Crystal  Symmetry  System  Functional  Remark  Result
hydroxylated β-Ga2O3(010) surface with 5.8 terminal and 5.8 bridging OH groups per nm²  -  O atom (in C5H7O2; bonded to C; accepting 2 H bonds from O) of reacted acetylacetone (enol) (split into C5H7O2 (on Ga) and H (on O)), surface concentration Γ = 0.73 nm⁻²  PBEsol ΔSCF on r2SCAN+rVV10 geometries  not checked against measurements; other products may be lower  ΔBE(O 1s) relative to gas-phase acacH (O bonded to C) -0.48 eV
uncovered (110) face of tungsten  -  surface W atom (bonded to 10 W, and to In of the adsorbate; level with the adsorbate-free surface's top heavy atom; one of 3 alike) beside the adsorbed product of the step InMe3 → InMe2* + Me*, surface concentration Γ = 0.88 nm⁻²  r2SCAN+rVV10  the product may have lower forms  minimum bond distance r_min(W–W) 2.70 Å; largest bond length d(W–W) 3.21 Å; length of the W-In bond to the adsorbed species 2.87 Å
rhombohedral LaAlO3  R-3c  interstitial W, with the pure elements as reservoirs  HSE06  a lower state may be missing; an unsure finite-size correction; the guest may have taken a host atom's site; a hybrid suits this metal reservoir poorly; not checked against measurements  E_f(q = +6, EF = E_VBM) -6.77 eV
gaseous PtMe3(NH2)  -  name: amidotrimethylplatinum  ωB97M-V//ωB97X-D3(BJ)  not checked against measurements; spin-contaminated; lacks the spin-orbit correction  anion VDE 3.34 eV
decomposition of adsorbed cyclic CH2CH2CH2CH2CH2CH2CH2CH into adsorbed cyclic CH2CH2CH2CH2CH2CH2CHCH plus adsorbed H on θ-CuAl2(101) with Al/Cu termination  -  -  optB88-vdW//rev-vdW-DF2  not checked against measurements  energy change of the surface reaction, each species adsorbed on its own 0.53 eV
Y–O bond cleavage in Y(OH)2(H2O)-OY(OH)2(H2O) (a cluster model of Y2O3) by H3PO4 in aqueous solution  -  3 additional explicit water molecules, 1 M etchant, pathway in which the metal first binds the incoming group  PBE0-D3(BJ)/SMD//B3LYP-D4  this method missed its lab check; the metal has fewer neighbors than in many solids, so may react far more easily than its film; the metal may hold too few waters; ωB97M-V's barriers on metals are below measured ones; forms with a further bridge, which can be much lower, were left out  overall free-energy barrier ΔG‡ (25 °C, largest climb from the reactants or any earlier minimum, even an off-pathway one) 53.3 kJ/mol; lg(k/s⁻¹) per bond from Eyring theory at 25 °C and c(etchant) = 1 mol/L 3.4
MoSi2  I4/mmm  free-standing 2.04 nm diameter [100] nanowire, 78 atoms per repeat, as Mo26Si52, 300 K, current along the wire  r2SCAN  not checked against measurements; magnetic here, unlike the bulk, perhaps spuriously; functionals differ widely on its moments; its moments gain little, and may vanish with more k-points  ballistic conductance at E − EF = -0.2 eV 12.8 G₀; ballistic conductance at E − EF = -0.1 eV 11.4 G₀; ballistic conductance at E − EF = +0.1 eV 11.9 G₀; ballistic conductance at E − EF = +0.2 eV 13.2 G₀
the aqueous equilibrium [Ta(H2PO4)2(OH)3(H2O)] ⇌ [Ta(HPO4)(H2PO4)(OH)3]⁻ + H2O + H⁺  -  ligand, in any protonation state: phosphate  r2SCAN-D4/SMD//B3LYP-D4 with 12 explicit outer waters  the same calculation in ωB97M-V/SMD missed its lab check; the method's mean absolute error on like measurements is 2.6 log units  pK_a at 25 °C -0.5
monoclinic P21/c Hf0.5Zr0.5O2 with 6.25% cation-site Mg doping and 3.12% of O sites vacant for charge compensation  -  film constrained in plane to the (111) net of the polar phase, biaxially strained by +2%, own lowest-energy orientation, alloy modeled by one Hf15Zr15Mg2O62 SQS  HSE06 on r2SCAN+rVV10 geometries  not checked against measurements  relative energy (polar Pca2_1 film = 0) 2.4 meV per formula unit
non-centrosymmetric orthorhombic Pca21 Hf0.5Zr0.5O2 co-substituted with N on 3.12% of the anion positions and F on 3.12% of the anion positions  -  fully relaxed, single Hf16Zr16O60N2F2 SQS  HSE06  not checked against measurements  Hill-averaged bulk modulus 217 GPa; Hill average of the shear modulus, μH 112 GPa
amorphous Si2N2O with 1.7 NH2, 3.4 OH and 3.4 NH per nm²  -  etch step (*NH)2(*O)SiF + HF(g) → (*NH)(*O)SiF2 + *NH2 (HF breaking the Si-N back bond), at the Si that starts bonded to F at 1.59, O at 1.64, N at 1.69 and N at 1.71 Å, whose 1.71 Å bond breaks, 1.18 nm² cell  rev-vdW-DF2//r2SCAN+rVV10  r2SCAN+rVV10 missed its lab check on barriers; a higher saddle may lie on the way; its edge-sharing tetrahedra may be unusually reactive; one patch of a glass that a learned potential made; one site of one small amorphous model; the surface is metastable, as it has a lower form  E_act (adsorbed reactants → TS) 1.20 eV
RuSi (ruthenium silicide)  Pm-3m  isotropic in-plane tensile strain, (111) orientation, out-of-plane lattice spacing optimized  r2SCAN  -  minimum phonon frequency over q-points commensurate with a small supercell at a biaxial strain of 4% (excluding acoustic modes at Γ, imaginary given as negative) 3.12 THz